Calculated properties

| formula | symmetry | case | method | calculated band gap [eV] | experimental value |
|---|---|---|---|---|---|
| LiCoC2N4 | Pnnm | - | HSE | 2.57 | - |
| monoclinic Ga2O3 | - | - | HSE | 4.24 | band gap 4.8 eV (β, 298 K) |
| CuB2AsS2 | I-4m2 | - | HSE | 1.06 | - |
| α-ZrSi | Pnma | - | GGA-PBE | 0.00 | band gap 0 eV (B27, metallic, no gap) |
| TlHgF3 | Pnma | no spin | r2SCAN+rVV10 | 2.82 | - |
| OsIrB2 (osmium iridium boride) | P-6m2 | - | r²SCAN | 0.00 | - |
| MgZn3TeS3 | Cm | - | HSE | 2.89 | - |
| SrV2F12 (strontium vanadium fluoride) | P-4m2 | - | HSE | 4.83 | - |
| MgSrAsF | P4/nmm | - | DD-r2SCANH with spin-orbit coupling | 2.66 | - |
| VRuP (vanadium ruthenium phosphide) | Pnma | - | HSE | 0.00 | - |
| SrBe2P2 (strontium beryllium phosphide) | I4/mcm | - | HSEsol | 1.50 | - |
| Cu4Cs2ClF11 | C2 | - | HSE | 2.07 | - |
| Cs2AgICl6 | I4/mmm | - | DD-r2SCANH with spin-orbit coupling | 1.26 | - |
| AgFeCl3 (silver iron chloride) | C2221 | - | HSE | 3.50 | - |
| BeCN2 | I-4m2 | - | DD-r2SCANH | 6.39 | - |
| LaAlH6 (lanthanum aluminum hydride) | R-3m | - | HSE | 3.36 | - |
| ScBi2O4Cl | P4/mmm | - | HSE | 2.63 | - |
| MgBaTlLiF6 | F-43m | - | HSE | 6.24 | - |
| Na2NiFe2O5 (sodium nickel iron oxide) | R3m | - | r2SCAN+U | 0.32 | - |
| vacancy-ordered double perovskite PdRb2Cl6 | - | - | GGA-PBE | 1.30 | - |
| MgMn2FeO4 (magnesium manganese iron oxide) | Pc | - | r2SCAN+U | 2.22 | - |
| Cs5At4Cl | P4/mmm | - | HSE | 3.92 | - |
| Rb2Ba2W3O12 (rubidium barium tungsten oxide) | C2 | - | HSE | 5.94 | - |
| KYP2S6 | P21 | - | HSE | 3.63 | - |